Calculated properties

* Rh9Co2Zn (P4/mmm, No. 123), neutral O interstitial, 48 atoms per supercell: optPBE-vdW (remark: doubtful) net magnetic moment of the simulation cell (spin only) 24.32 μB